{"formula": "P₂SeTeY₂", "sg": "P1̄, No. 2", "xc": "AM05", "electronic DOS in a window of about ±0.4 eV centered on the Fermi energy [states/eV per atom]": 0.230}
{"formula": "Mg9Si5", "sg": "P63/m", "case": "Sn substituting for Si (site 1 of 3), 1 in 10", "xc": "r2SCAN+SOC", "remark": "doubtful: the average over energy may be far from the value at the Fermi level itself, and can even change the other way", "electronic DOS in a window of about ±0.4 eV centered on the Fermi energy [states/eV per atom]": 0.082}